First-principles data

AgMgGaF6 in Imma was studied in DFT-r2SCAN, where its enthalpy of formation equals -2.82 eV per atom.
Within DFT-r2SCAN, Ba3NbN3 in P63/m is found to have an enthalpy of formation of -0.93 eV per atom.
CsRbPa2Se6 in Fm-3m was studied in DFT-r2SCAN, where its enthalpy of formation equals -1.64 eV per atom.
Within DFT-r2SCAN, LaRh3Si2 in P6/mmm is found to have an enthalpy of formation of -1.07 eV per atom.
Within r²SCAN+rVV10, Al3PS3 in Cc is found to have an enthalpy of formation of -1.08 eV per atom.
Within DFT-r2SCAN, Yb2Al3Sn3 in Pmmm is found to have an enthalpy of formation of -0.35 eV per atom.
Bi2Hf5S13 in C2/m was studied in r²SCAN+rVV10, where its enthalpy of formation equals -1.41 eV per atom.
NbNi5I2 in I4/mmm was studied in r²SCAN+rVV10, where its enthalpy of formation equals -0.09 eV per atom.
MgMn4CoNi4 in R-3m was studied in DFT-r2SCAN, where its enthalpy of formation equals -0.26 eV per atom.
chromium borate in R-3c was studied in DFT-PBE, where its enthalpy of formation equals -2.16 eV per atom.
Nb7C3Te8 in P-3m1 was studied in DFT-PBE, where its enthalpy of formation equals -0.50 eV per atom.
Within r²SCAN+U, LiCo2O4 in I41/amd is found to have an enthalpy of formation of -1.40 eV per atom.
Within r²SCAN+rVV10, Rb2PdS6 in I4/m is found to have an enthalpy of formation of -0.65 eV per atom.
Within DFT-PBE, Pb2CdF6 in P-3m1 is found to have an enthalpy of formation of -2.29 eV per atom.
MnAsO4 in P-1 was studied in r²SCAN+U, where its enthalpy of formation equals -1.65 eV per atom.
Within DFT-PBE, Ti5MnFe4Pt2 in P4/mmm is found to have an enthalpy of formation of -0.49 eV per atom.
Within DFT-r2SCAN, V4WGaC4 in P-6m2 is found to have an enthalpy of formation of -0.52 eV per atom.
Within DFT-r2SCAN, CsAg3O2 in P-3m1 is found to have an enthalpy of formation of -0.46 eV per atom.
Within DFT-r2SCAN, Li6Ir2Sn in P6/mmm is found to have an enthalpy of formation of -0.27 eV per atom.
Within DFT-PBE, HfTaN2 in P63/mmc is found to have an enthalpy of formation of -1.27 eV per atom.
Within DFT-PBE, BaYFe2O5 in P4/mmm is found to have an enthalpy of formation of -2.20 eV per atom.
Within DFT-r2SCAN, Ti5Sn in Cmmm is found to have an enthalpy of formation of -0.19 eV per atom.
Ti2FeNiSb2 in P-4m2 was studied in DFT-r2SCAN, where its enthalpy of formation equals -0.57 eV per atom.
Tl2ZrBr6 in P4/mnc was studied in rev-vdW-DF2, where its enthalpy of formation equals -1.22 eV per atom.
Within DFT-PBE, Cs2HgPb in Cmcm is found to have an enthalpy of formation of -0.24 eV per atom.
Within rev-vdW-DF2, Ba3Au2O4Br2 in I4/mmm is found to have an enthalpy of formation of -1.79 eV per atom.
Within DFT-r2SCAN, Lu2B3C3 in Pmc21 (spin-paired calculation) is found to have an enthalpy of formation of -0.46 eV per atom.
NaYHg4O4 in C2/c was studied in DFT-r2SCAN, where its enthalpy of formation equals -1.40 eV per atom.
Within r²SCAN+U, ZnFeVO4 in Imma is found to have an enthalpy of formation of -2.02 eV per atom.
V2F5 in P-1 was studied in r²SCAN+U, where its enthalpy of formation equals -3.09 eV per atom.
AgCuF4 in P-1 was studied in DFT-r2SCAN, where its enthalpy of formation equals -1.57 eV per atom.
Within DFT-r2SCAN, In2Ga3P3S3 in Pmm2 is found to have an enthalpy of formation of -0.60 eV per atom.